Simulation summary

Q: What does HSE06+rVV10 on r²SCAN+rVV10 geometries give for lone nickel atom on a free-standing one-layer 1H-MoSe2 membrane with one missing Se atom in the top face (remark: not checked against measurements)?
A: The through-layer migration barrier for an atom landing on the upper face, relative to its landing site is 2.71 eV and the through-sheet diffusion barrier from below, starting at the landing site is 1.03 eV.

Q: What does r²SCAN+rVV10 give for one titanium atom on an unsupported 1T-phase TiS2 monolayer with one sulfur vacancy on the upper side (remark: not checked against measurements; a trap on the path costs more to leave; assumes that the spin changes freely)?
A: The through-layer migration barrier for an atom landing on the upper face, relative to its landing site is 1.04 eV and the through-sheet diffusion barrier from below, starting at the landing site is 1.47 eV.

Q: What does HSE06+rVV10 on r²SCAN+rVV10 geometries give for single Hf adatom on a free-standing pristine GaSe monolayer (remark: not checked against measurements; a trap on the path costs more to leave; the highest hop lies on one face, not in the crossing; assumes that the spin changes freely)?
A: The trans-sheet penetration energy barrier measured from the as-landed position is 0.07 eV.

Q: What does rev-vdW-DF2 on r²SCAN+rVV10 geometries give for an isolated Si atom on suspended monolayer h-BN with one N monovacancy (the relaxed defect's two sides differ, and one is called the upper) (remark: r2SCAN+rVV10 missed the one such barrier measured; only between two bound sites, not for getting free; leaving the opening costs more; partly strain, at r2SCAN+rVV10's lattice constant)?
A: The barrier to pass through the sheet from where it lands (from above) is 2.74 eV and the barrier to pass through the sheet from where it lands (from below) is 2.73 eV.

Q: What does HSE06+rVV10 on r²SCAN+rVV10 geometries give for one Pd atom on free-standing monolayer 1H-MoS2 with two S vacancies, one in each face and as close as they can be, at 6% biaxial tension (remark: not checked against measurements; leaving the opening costs more; this method shows no barrier at that structure)?
A: The trans-sheet penetration energy barrier measured from the as-landed position is -0.20 eV.

Task: estimate the RPBE on r²SCAN+rVV10 geometries result for a single Mg adatom on free-standing graphene containing a reconstructed V2(555-777) divacancy (remark: not checked against measurements).
Answer: trans-sheet penetration energy barrier measured from the as-landed position 6.30 eV

Task: estimate the RPBE on r²SCAN+rVV10 geometries result for an isolated Co atom on suspended defect-free single-layer 2H-WSe2, strained 6% biaxially in tension (remark: not checked against measurements; may not be converged; a trap on the path costs more to leave; assumes that the spin changes freely; this method shows no barrier at that structure).
Answer: trans-sheet penetration energy barrier measured from the as-landed position -0.09 eV

Q: What does r²SCAN+rVV10 give for Au (single atom) / free-standing 1L h-BN with tetravacancy (1 B + 3 adjacent atoms missing) (remark: not checked against measurements; leaving the opening costs more)?
A: The trans-sheet penetration energy barrier measured from the as-landed position is 0.12 eV.

Task: estimate the RPBE on r²SCAN+rVV10 geometries result for W adatom on freestanding pristine h-BN monolayer, biaxially stretched by 2% (remark: not checked against measurements; the top is a crossing of two electronic states; assumes that the spin changes freely).
Answer: trans-sheet penetration energy barrier measured from the as-landed position 3.98 eV

Q: What does rev-vdW-DF2 on r²SCAN+rVV10 geometries give for single Sb adatom on a free-standing pristine GaSe monolayer (remark: not checked against measurements; assumes that the spin changes freely)?
A: The trans-sheet penetration energy barrier measured from the as-landed position is 0.79 eV.

Q: What does RPBE on r²SCAN+rVV10 geometries give for lone zinc atom on a free-standing one-layer 1H-MoSe2 membrane with one missing Se atom in the top face (remark: not checked against measurements)?
A: The through-layer migration barrier for an atom landing on the upper face, relative to its landing site is 4.06 eV and the through-sheet diffusion barrier from below, starting at the landing site is 3.70 eV.

Q: What does rev-vdW-DF2 give for lone zinc atom on a free-standing one-layer 1H-NbS2 membrane with one missing S atom in the top face (remark: not checked against measurements; from below, a trap on the path costs more to leave)?
A: The through-layer migration barrier for an atom landing on the upper face, relative to its landing site is 2.81 eV and the through-sheet diffusion barrier from below, starting at the landing site is 2.19 eV.

Q: What does rev-vdW-DF2 give for Zn adatom on free-standing O-doped 1H-TaS2 monolayer (one upper-face S replaced by O) (remark: not checked against measurements)?
A: The through-layer migration barrier for an atom landing on the upper face, relative to its landing site is 2.98 eV and the through-sheet diffusion barrier from below, starting at the landing site is 3.20 eV.

Task: estimate the RPBE on r²SCAN+rVV10 geometries result for Li single atom on divacancy-defective freestanding h-BN monolayer (remark: not checked against measurements; leaving the opening costs more).
Answer: trans-sheet penetration energy barrier measured from the as-landed position 0.53 eV

Q: What does r²SCAN+rVV10 give for one Fe atom on defect-free freestanding single-layer 1T-PtSe2 (remark: not checked against measurements; may not be converged; a trap on the path costs more to leave)?
A: The trans-sheet penetration energy barrier measured from the as-landed position is 0.12 eV.

Q: What does r²SCAN+rVV10 give for single Co atom on suspended graphene with a one-ring pore (six C atoms removed) and N substituted at its 6 rim sites (remark: not checked against measurements; the atom falls into the opening, which then holds it; leaving the opening costs more)?
A: The trans-sheet penetration energy barrier measured from the as-landed position is 0.00 eV.

Q: What does HSE06+rVV10 on r²SCAN+rVV10 geometries give for Mo single atom + V_S(top) + V_S(bottom), nearest pair, in free-standing 1T-ZrS2 monolayer (remark: not checked against measurements; may not be converged; the empty opening is metastable; a trap on the path costs more to leave; assumes that the spin changes freely)?
A: The trans-sheet penetration energy barrier measured from the as-landed position is 1.31 eV.

Task: estimate the RPBE on r²SCAN+rVV10 geometries result for single W atom on suspended graphene with a one-ring pore (six C atoms removed) and O substituted at its 6 rim sites (remark: not checked against measurements; assumes that the spin changes freely).
Answer: trans-sheet penetration energy barrier measured from the as-landed position 1.32 eV

Q: What does rev-vdW-DF2 on r²SCAN+rVV10 geometries give for Mn single atom on freestanding graphene with a one-hexagon pore whose 6 edge atoms are singly passivated by F (remark: not checked against measurements; the top is a crossing of two electronic states; a trap on the path costs more to leave)?
A: The trans-sheet penetration energy barrier measured from the as-landed position is 1.04 eV.

Task: estimate the r²SCAN+rVV10 on rev-vdW-DF2 geometries result for single Ti atom on free-standing ML 1H-NbS2 with one empty S column (remark: not checked against measurements; a trap on the path costs more to leave; noisy, as this method makes the sheet falsely magnetic).
Answer: trans-sheet penetration energy barrier measured from the as-landed position 1.85 eV

Task: estimate the HSE06+rVV10 on r²SCAN+rVV10 geometries result for one Li atom on a free-standing 1H-WS2 sheet with an isolated W vacancy (remark: not checked against measurements; a trap on the path costs more to leave; leaving the opening costs more; this method shows no barrier at that structure).
Answer: trans-sheet penetration energy barrier measured from the as-landed position -0.03 eV

Q: What does r²SCAN+rVV10 give for single Mg atom on Se-deficient freestanding monolayer InSe, one Se atom removed from the top surface (remark: not checked against measurements; a trap on the path costs more to leave; from below, a trap on the path costs more to leave; leaving the opening costs more)?
A: The through-layer migration barrier for an atom landing on the upper face, relative to its landing site is 0.80 eV and the through-sheet diffusion barrier from below, starting at the landing site is 0.86 eV.

Task: estimate the HSE06+rVV10 on r²SCAN+rVV10 geometries result for one antimony atom on an unsupported 1T-phase ZrS2 monolayer with one sulfur vacancy on the upper side (remark: not checked against measurements; may not be converged).
Answer: through-layer migration barrier for an atom landing on the upper face, relative to its landing site 3.73 eV and through-sheet diffusion barrier from below, starting at the landing site 1.36 eV

Task: estimate the r²SCAN+rVV10 result for single Mn atom on free-standing ML 1H-WS2 with an in-plane S divacancy, both vacancies in the top face at adjacent sites (remark: not checked against measurements; assumes that the spin changes freely).
Answer: through-layer migration barrier for an atom landing on the upper face, relative to its landing site 4.11 eV and through-sheet diffusion barrier from below, starting at the landing site 2.38 eV

Q: What does rev-vdW-DF2 on r²SCAN+rVV10 geometries give for one V atom on a free-standing pristine MoTe2 monolayer with the trigonal prismatic 1H structure (remark: not checked against measurements; a trap on the path costs more to leave; assumes that the spin changes freely)?
A: The trans-sheet penetration energy barrier measured from the as-landed position is 0.87 eV.

Q: What does RPBE on r²SCAN+rVV10 geometries give for Cu single atom + V_S(top) + V_S(bottom), nearest pair, in free-standing 1T-TiS2 monolayer (remark: not checked against measurements; the empty opening is metastable; a trap on the path costs more to leave; assumes that the spin changes freely)?
A: The trans-sheet penetration energy barrier measured from the as-landed position is 0.66 eV.

Q: What does r²SCAN+rVV10 give for one Ir atom on free-standing pristine monolayer 1T-TiS2 (remark: not checked against measurements)?
A: The trans-sheet penetration energy barrier measured from the as-landed position is 1.34 eV and the through-sheet diffusion barrier from the deepest site is 1.44 eV.

Task: estimate the RPBE on r²SCAN+rVV10 geometries result for one Bi atom on free-standing monolayer 1H-MoSe2 with one Se vacancy in the upper face (remark: not checked against measurements; the saddle is unconfirmed).
Answer: through-layer migration barrier for an atom landing on the upper face, relative to its landing site 6.67 eV and through-sheet diffusion barrier from below, starting at the landing site 4.40 eV

Task: estimate the r²SCAN+rVV10 result for one Ag atom on free-standing monolayer h-BN with a single B vacancy, at 2% biaxial tension (remark: not checked against measurements; assumes that the spin changes freely; leaving the opening costs more).
Answer: trans-sheet penetration energy barrier measured from the as-landed position 1.21 eV

Q: What does rev-vdW-DF2 on r²SCAN+rVV10 geometries give for one nickel atom on an unsupported 1T-phase TiS2 monolayer with one sulfur vacancy on the upper side (remark: not checked against measurements)?
A: The through-layer migration barrier for an atom landing on the upper face, relative to its landing site is 1.15 eV and the through-sheet diffusion barrier from below, starting at the landing site is 1.66 eV.

Task: estimate the HSE06+rVV10 on r²SCAN+rVV10 geometries result for lone silver atom on a free-standing one-layer 1H-WSe2 membrane with one missing Se atom in the top face (remark: not checked against measurements).
Answer: through-layer migration barrier for an atom landing on the upper face, relative to its landing site 5.89 eV and through-sheet diffusion barrier from below, starting at the landing site 4.05 eV

Q: What does rev-vdW-DF2 on r²SCAN+rVV10 geometries give for Y (single atom) / free-standing 1L h-BN with tetravacancy (1 B + 3 adjacent atoms missing) (remark: not checked against measurements; leaving the opening costs more)?
A: The trans-sheet penetration energy barrier measured from the as-landed position is 0.04 eV.